{"compound": "AlAgCo2", "space_group": "P4/mmm", "method": "EAM (force field)", "bulk modulus [GPa]": 140}
{"compound": "In2Au2Sb", "space_group": "P-3m1", "system": "biaxial ε_∥ = -1%, (0001) plane", "method": "SevenNet-0 (machine-learned potential)", "atomic volume [Å³/atom]": 24.6}
{"compound": "ScTi2Cr3", "space_group": "P4/mmm", "system": "+2.4% biaxial strain in the (001) plane", "method": "PBEsol", "remark": "doubtful", "mean density of states in a window of roughly ±0.4 eV centred on E_F [states/eV per atom]": 1.260, "maximum atom-resolved spin moment [Bohr magnetons]": 2.559, "ΔE vs. the undeformed cell [meV per atom]": 10.63, "mean in-plane normal stress in the tension-positive convention [GPa]": 4.978}
{"compound": "Pu2C3-type Y2C3", "system": "at a pressure of 8 GPa", "method": "r2SCAN", "mean density of states in a window of roughly ±0.4 eV centred on E_F [states/eV per atom]": 0.333}
{"compound": "Hg2Cd2S3Se", "space_group": "Pm", "system": "(010) in-plane biaxial strain of -2.25%, no out-of-plane cell relaxation", "method": "r2SCAN", "ΔE vs. the undeformed cell [meV per atom]": 11.77, "mean in-plane normal stress in the tension-positive convention [GPa]": -3.111}
{"compound": "MnLi2SiSe4", "space_group": "I-42m", "method": "r2SCAN", "total magnetic moment per atom [μB/atom]": 0.62}
{"compound": "SeO2", "space_group": "Pmc21", "system": "biaxial ε_∥ = +1.5%, (100) plane", "method": "r²SCAN+D3(BJ)", "theoretical band gap [eV]": 4.13}
{"compound": "Ag2PtI3Br", "space_group": "Amm2", "method": "r2SCAN", "theoretical E_g (direct) [eV]": 0.830}